Calculated properties

Compound	Space group	Functional	Result
LaRuGe	No. 129	r²SCAN	a-axis plasma energy 3.1 eV; ħω_p,c 3.6 eV
Nb5Sb4	I4/m	PBEsol with spin–orbit coupling	intraband plasma frequency Ω$_p$ 2.7 eV; root mean square electron velocity on the Fermi surface 0.33 ×10⁶ m/s; ω$_{log}$ 17 meV; α²F(ω)/ω-weighted RMS phonon energy 20 meV; λ⟨ω²⟩ 120 meV²; median phonon energy weighted by α²F(ω)/ω 17 meV
rock-salt CdTe	Fm-3m	PBEsol with spin–orbit coupling	intraband plasma frequency Ω$_p$ 4.2 eV; root mean square electron velocity on the Fermi surface 0.54 ×10⁶ m/s; ω$_{log}$ 6.4 meV; α²F(ω)/ω-weighted RMS phonon energy 7.7 meV; λ⟨ω²⟩ 60 meV²; median phonon energy weighted by α²F(ω)/ω 5.8 meV
Sr2AlSi3	Imm2	r²SCAN	a-axis plasma energy 4.9 eV; b-axis plasma energy 3.4 eV; ħω_p,c 3.1 eV
Ti3S4	P63/m	r²SCAN	intraband plasma frequency Ω$_p$ 1.8 eV; root mean square electron velocity on the Fermi surface 0.30 ×10⁶ m/s; total DOS at the Fermi level (both spins) 0.27 per eV per atom; λ 0.22; λ$_{tr}$ 0.24; phonon energy ħω where cumulative λ$_{tr}$(ω) reaches λ$_{tr}$/2 24 meV
SrRu2As2	I4/mmm	r²SCAN	intraband plasma frequency Ω$_p$ 3.4 eV; root mean square electron velocity on the Fermi surface 0.53 ×10⁶ m/s; total DOS at the Fermi level (both spins) 0.32 per eV per atom; λ 0.34; λ$_{tr}$ 0.39; phonon energy ħω where cumulative λ$_{tr}$(ω) reaches λ$_{tr}$/2 9.3 meV
MoB3	R-3m	r²SCAN	intraband plasma frequency Ω$_p$ 3.0 eV; root mean square electron velocity on the Fermi surface 0.53 ×10⁶ m/s; total DOS at the Fermi level (both spins) 0.11 per eV per atom; λ 0.24; λ$_{tr}$ 0.24; phonon energy ħω where cumulative λ$_{tr}$(ω) reaches λ$_{tr}$/2 56 meV
BiIn$_3$Te$_2$	No. 139	PBEsol with spin–orbit coupling	a-axis plasma energy 6.0 eV; ħω_p,c 4.3 eV
HfCuSn	No. 186	r²SCAN	intraband plasma frequency Ω$_p$ 3.2 eV; root mean square electron velocity on the Fermi surface 0.49 ×10⁶ m/s; ω$_{log}$ 12 meV; α²F(ω)/ω-weighted RMS phonon energy 14 meV; λ⟨ω²⟩ 56 meV²; median phonon energy weighted by α²F(ω)/ω 12 meV
SmRhZn	No. 62	r²SCAN	intraband plasma frequency Ω$_p$ 3.9 eV; root mean square electron velocity on the Fermi surface 0.49 ×10⁶ m/s; total DOS at the Fermi level (both spins) 0.46 per eV per atom; λ 0.40; λ$_{tr}$ 0.40; phonon energy ħω where cumulative λ$_{tr}$(ω) reaches λ$_{tr}$/2 12 meV
ErNi4B	P6/mmm	r²SCAN	a-axis plasma energy 3.0 eV; ħω_p,c 4.9 eV
Y$_3$MgRh$_4$	No. 166	r²SCAN	intraband plasma frequency Ω$_p$ 5.0 eV; root mean square electron velocity on the Fermi surface 0.73 ×10⁶ m/s; ω$_{log}$ 13 meV; α²F(ω)/ω-weighted RMS phonon energy 17 meV; λ⟨ω²⟩ 38 meV²; median phonon energy weighted by α²F(ω)/ω 14 meV
Zr$_3$Ni$_4$Ge$_4$	No. 71	r²SCAN	a-axis plasma energy 2.3 eV; b-axis plasma energy 1.9 eV; ħω_p,c 0.95 eV
ZnAl	No. 166	r²SCAN	intraband plasma frequency Ω$_p$ 10.4 eV; root mean square electron velocity on the Fermi surface 1.47 ×10⁶ m/s; total DOS at the Fermi level (both spins) 0.29 per eV per atom; λ 0.43; λ$_{tr}$ 0.41; phonon energy ħω where cumulative λ$_{tr}$(ω) reaches λ$_{tr}$/2 17 meV
Ru$_4$Al$_3$B$_2$	No. 123	r²SCAN	intraband plasma frequency Ω$_p$ 3.4 eV; root mean square electron velocity on the Fermi surface 0.46 ×10⁶ m/s; ω$_{log}$ 24 meV; α²F(ω)/ω-weighted RMS phonon energy 32 meV; λ⟨ω²⟩ 310 meV²; median phonon energy weighted by α²F(ω)/ω 20 meV
Li$_2$Nd$_2$Si$_3$	No. 63	r²SCAN	intraband plasma frequency Ω$_p$ 1.8 eV; root mean square electron velocity on the Fermi surface 0.44 ×10⁶ m/s; total DOS at the Fermi level (both spins) 0.13 per eV per atom; λ 0.17; λ$_{tr}$ 0.17; phonon energy ħω where cumulative λ$_{tr}$(ω) reaches λ$_{tr}$/2 23 meV
Ni$_3$Sn$_4$	No. 166	PBEsol with spin–orbit coupling	intraband plasma frequency Ω$_p$ 6.1 eV; root mean square electron velocity on the Fermi surface 0.83 ×10⁶ m/s; ω$_{log}$ 14 meV; α²F(ω)/ω-weighted RMS phonon energy 16 meV; λ⟨ω²⟩ 62 meV²; median phonon energy weighted by α²F(ω)/ω 14 meV
CsCl-type LuHg	No. 221	r²SCAN	intraband plasma frequency Ω$_p$ 5.5 eV; root mean square electron velocity on the Fermi surface 0.73 ×10⁶ m/s; total DOS at the Fermi level (both spins) 0.52 per eV per atom; λ 0.43; λ$_{tr}$ 0.52; phonon energy ħω where cumulative λ$_{tr}$(ω) reaches λ$_{tr}$/2 6.7 meV
CaZnSn	No. 186	r²SCAN	a-axis plasma energy 1.8 eV; ħω_p,c 1.3 eV
Nb$_6$AlTe	No. 200	r²SCAN	intraband plasma frequency Ω$_p$ 2.9 eV; root mean square electron velocity on the Fermi surface 0.20 ×10⁶ m/s; total DOS at the Fermi level (both spins) 1.53 per eV per atom; λ 1.51; λ$_{tr}$ 1.55; phonon energy ħω where cumulative λ$_{tr}$(ω) reaches λ$_{tr}$/2 19 meV
Nd$_2$Zn$_{17}$	No. 166	r²SCAN	intraband plasma frequency Ω$_p$ 4.3 eV; root mean square electron velocity on the Fermi surface 0.75 ×10⁶ m/s; total DOS at the Fermi level (both spins) 0.20 per eV per atom; λ 0.27; λ$_{tr}$ 0.27; phonon energy ħω where cumulative λ$_{tr}$(ω) reaches λ$_{tr}$/2 14 meV
tantalum diboride	No. 141	PBEsol with spin–orbit coupling	intraband plasma frequency Ω$_p$ 8.6 eV; root mean square electron velocity on the Fermi surface 0.92 ×10⁶ m/s; ω$_{log}$ 29 meV; α²F(ω)/ω-weighted RMS phonon energy 47 meV; λ⟨ω²⟩ 1500 meV²; median phonon energy weighted by α²F(ω)/ω 19 meV
Mg$_5$In$_2$	No. 72	r²SCAN	intraband plasma frequency Ω$_p$ 5.3 eV; root mean square electron velocity on the Fermi surface 0.85 ×10⁶ m/s; total DOS at the Fermi level (both spins) 0.34 per eV per atom; λ 0.38; λ$_{tr}$ 0.37; phonon energy ħω where cumulative λ$_{tr}$(ω) reaches λ$_{tr}$/2 11 meV
Ir$_2$GaAl	No. 123	PBEsol with spin–orbit coupling	intraband plasma frequency Ω$_p$ 4.3 eV; root mean square electron velocity on the Fermi surface 0.63 ×10⁶ m/s; total DOS at the Fermi level (both spins) 0.25 per eV per atom; λ 0.19; λ$_{tr}$ 0.18; phonon energy ħω where cumulative λ$_{tr}$(ω) reaches λ$_{tr}$/2 11 meV